We ran HSE06 ΔSCF on r2SCAN geometries on C on O's site next to Sn on Hf's site in monoclinic HfO2 (space group P21/c) (charge -2, on the O site with 4 Hf at 2.14 to 2.25 Å, atom: Hf with 6 O at 2.08 to 2.27 Å and 1 C at 2.18 Å, 2.2 Å from the defect) (remark: such values missed their lab check, which had only other elements; the frozen core may make Hf's shifts 10 to 20% too large) and found that its core-level Hf 4f binding-energy shift (relative to the perfect crystal) is -1.39 eV.